Calculated properties

| crystal | space group | method | mixing energy relative to TaVN2 and TaVC2 in the Pmm2 structure [meV/atom] |
|---|---|---|---|
| Ta2V2CN3 | Fmm2 | DFT (PBE) | -13.46 |